Simulation summary

free-standing (110) slab of tetragonal (P42/nmc) Hf$_{0.5}$Zr$_{0.5}$O$_2$ with 6 cation layers, hkl for a 3.6 × 3.6 × 5.2 Å cell, Hf/Zr planes alternating, 1 × (O → 2 F) per face per 26 Å²; LDA on r²SCAN+rVV10 geometries (remark: not checked against measurements; it may have no barrier to the lower form; only metastable); surface energy σ (mean of both faces, relative to the crystal and free HF and H2O at 0 K) 0.41 J/m^2; E$_{form}$ referenced to monoclinic P21/c bulk and free molecular HF and H$_2$O at 0 K 196.9 meV per cation; substitution energy per O replaced with 2 F, relative to the clean slab, with HF as reactant and H$_2$O as by-product (negative if exothermic) -2.909 eV; absolute difference in E$_{vac}$ between the top and bottom surfaces 0.05 eV
freestanding (-101)-oriented monoclinic ZrO$_2$ (P21/c) thin film with a thickness of 10 cation layers, pristine surface; one-shot HSE06 on r²SCAN+rVV10 orbitals and geometries (remark: not checked against measurements); surface energy σ (mean of both faces) 1.37 J/m^2; E − E(bulk monoclinic P21/c) 301.6 meV per cation
freestanding (111)-oriented monoclinic HfO$_2$ (P21/c) thin film with a thickness of 2 cation layers, 49 Å² surface cell, 4 H$_2$O added to each of the top and bottom faces; PBEsol on r²SCAN+rVV10 geometries (remark: the same calculation in r2SCAN+rVV10 missed its lab check); surface energy σ (mean of both faces, relative to the crystal and free H2O at 0 K) -0.25 J/m^2; adsorption energy per H$_2$O relative to the bare film (negative if favorable) -1.226 eV
free-standing (100)-oriented anatase TiO$_2$ film (I41/amd, 8 cation layers thick), 2×1 cell, with 2 × (O replaced by 2 F) on each face per 72 Å² cell; r²SCAN+rVV10 (remark: not checked against measurements); surface energy σ (mean of both faces, relative to the crystal and free HF and H2O at 0 K) 0.19 J/m^2; substitution energy per O replaced with 2 F, relative to the clean slab, with HF as reactant and H$_2$O as by-product (negative if exothermic) -1.745 eV; absolute difference in E$_{vac}$ between the top and bottom surfaces 0.00 eV; ionisation potential shift relative to the clean slab (measured from the bulk valence band maximum, averaged over the two faces) 1.27 eV
orthorhombic ScSi (scandium monosilicide) [#63], (131) surface, outer planes as cut: Sc/Sc/Si2/Sc at depths of 0.0/1.4/1.7/2.1 Å, axes: 4.0 × 9.9 × 3.7 Å; r²SCAN+rVV10//rev-vdW-DF2 (remark: not checked against measurements); surface energy σ (at mid-range chemical potentials) 2.21 J/m^2
a free-standing (110) film of 6 cation layers cut from α-PbO2-type (Pbcn) SnO2, indexed on a 4.7 × 5.7 × 5.2 Å cell, bare; r²SCAN on r²SCAN+rVV10 geometries (remark: not checked against measurements); surface energy σ (mean of both faces) 1.51 J/m^2; E − E$_{bulk}$(rutile, P42/mnm) 354.7 meV per cation; E$_{bulk}$(parent crystal) − E$_{bulk}$(rutile, P42/mnm) 50.4 meV per cation; absolute difference in E$_{vac}$ between the top and bottom surfaces 0.00 eV
IrSi [Pnma], (102) surface, outer planes as cut: Si/Ir/Ir/Si at depths of 0.0/0.6/1.1/1.7 Å, axes: 5.6 × 3.3 × 6.3 Å; optB88-vdW//rev-vdW-DF2 (remark: not checked against measurements); surface energy σ 2.71 J/m^2
cubic W (tungsten) [#229], (3 3 -2) face, unreconstructed (110) vicinal; LDA on rescaled PBEsol geometries (remark: not checked against measurements); surface energy σ 3.99 J/m^2
cubic NiAl (nickel monoaluminide) [#221], (501) surface, Al-terminated (100) vicinal, no reconstruction, 2nd-lowest-energy step termination at mid-range μ in PBEsol, lowest CN = 6 (Al), Al step excess of +0.5 atoms per period over bulk and terrace contributions; RPBE on rescaled PBEsol geometries (remark: not checked against measurements; may include a rearrangement that the flat terrace's cell can't make); surface energy σ (chemical potentials midway between the pure elements' limits) 2.01 J/m^2
orthorhombic Rh$_2$Si [#62], (100) surface, outer planes as cut: Si/Si/Rh/Rh at depths of 0.0/0.3/0.7/1.4 Å, axes: 5.5 × 3.9 × 7.4 Å; rev-vdW-DF2 (remark: not checked against measurements); surface energy σ (at mid-range chemical potentials) 2.23 J/m^2; surface energy σ (Si-poor limit) 2.49 J/m^2; surface energy σ (Si-rich limit) 1.97 J/m^2
free-standing wz-AlN(11-20) (bulk space group P6_3mc, thickness of 10 cation layers), 27 Å² surface cell, 4 H$_2$O added to each of the top and bottom faces; r²SCAN on r²SCAN+rVV10 geometries (remark: the same calculation in r2SCAN+rVV10 missed its lab check); surface energy σ (mean of both faces, relative to the crystal and free H2O at 0 K) -2.34 J/m^2; adsorption energy per H$_2$O relative to the bare film (negative if favorable) -2.033 eV
MoSi2, (110) surface, C11b structure, unreconstructed; PBEsol (remark: not checked against measurements); surface energy σ 2.44 J/m^2
free-standing β-Ga$_2$O$_3$ (100) slab (C2/m phase) with 6 cation layers, indexed on a 12.2 × 3.0 × 5.8 Å cell, 2×1 cell, with 2 × (O replaced by 2 F) on each face per 35 Å² cell; one-shot HSE06 on r²SCAN+rVV10 orbitals and geometries (remark: not checked against measurements); surface energy σ (mean of both faces, relative to the crystal and free HF and H2O at 0 K) 0.23 J/m^2; energy relative to the bulk β (C2/m) phase and free HF and H2O at 0 K 41.4 meV per cation; substitution energy per O replaced with 2 F, relative to the clean slab, with HF as reactant and H$_2$O as by-product (negative if exothermic) -0.345 eV; ionisation potential shift relative to the clean slab (measured from the bulk valence band maximum, averaged over the two faces) 2.03 eV
orthorhombic RhSi (rhodium silicide) [#62], (201) surface, outer planes as cut: Si/Si/Rh/RhSi at depths of 0.0/0.4/0.7/1.0 Å, axes: 5.6 × 3.1 × 6.4 Å; RPBE//rev-vdW-DF2 (remark: not checked against measurements); surface energy σ (at mid-range chemical potentials) 2.08 J/m^2
Ni2Si [Pnma], (100) surface, outer planes as cut: Si/Si/Ni/Ni at depths of 0.0/0.4/0.6/1.2 Å, axes: 5.0 × 3.7 × 7.0 Å; rev-vdW-DF2 (remark: not checked against measurements); surface energy σ (at mid-range chemical potentials) 2.25 J/m^2; surface energy σ (Si-poor limit) 2.51 J/m^2; surface energy σ (Si-rich limit) 1.99 J/m^2
monoclinic CuAl [#12], (001) surface, outer planes as cut: Al/Al/Cu2/AlCu at depths of 0.0/0.2/1.5/2.8 Å, axes: 12.1 × 4.1 × 6.9 Å; RPBE//rev-vdW-DF2 (remark: not checked against measurements); surface energy σ (at mid-range chemical potentials) 1.36 J/m^2